First-principles data

At the ωB97X-D3(BJ) level, the gas-phase reaction MoH2Cp2 + Si(OCH3)(OSiH3)3 → MoH2(CH3O)Cp + Si(OSiH3)3(cyclo[CHCHCHCHCH]) (second reactant: a molecular model of a methoxy group; surface modeled: silica) shows a new Mo–O bond length in the first product of 1.83 angstrom, a Mo–O Mayer bond order in the first product (new bond) of 0.94, a q_Hirshfeld(Mo) in product 1 of 0.45 e, a d(Si–C) of the new bond in the second product of 1.87 angstrom, a Si-C Mayer BO (bond formed, product 2) of 0.98 and a Si Hirshfeld charge (reaction site, product 2) of 0.56 e. According to ωB97X-D3(BJ), the transition state of the gas-phase ligand exchange MoO2(acac)2 + BH3 → MoH(O)2(acac) + BH2OC(CH3)(CHC(CH3)(O)) (singlet path, step 2 of 2; acac: acetylacetonate) has a distance between the Mo and O atoms whose bond is broken in the reaction of 2.34 angstrom, a Mo-O Mayer bond order (bond broken by the reaction) of 0.16, a distance between the B and H atoms whose bond is broken in the reaction of 2.06 angstrom, a B-H Mayer bond order (bond broken by the reaction) of 0.12, a r_Mo–H (bond formed during the reaction) of 1.72 angstrom and a Mayer bond order for the molybdenum–hydrogen bond established in the course of the reaction of 0.83. At the ωB97X-D3(BJ) level, the transition state of the gas-phase protolysis MoO2(acac)2 + HN(CH3)2 → MoO2(N(CH3)2)(acac) + Hacac (singlet path; Hacac: acetylacetone (enol), acac: acetylacetonate) shows a r_Mo–O (breaking bond) of 2.33 angstrom, a breaking-bond Mo-O MBO of 0.24, a r_H–N (breaking bond) of 1.67 angstrom, a breaking-bond H-N MBO of 0.15, a forming Mo–N bond length of 2.00 angstrom and a Mayer bond order (MBO) of the Mo–N bond being formed of 0.81.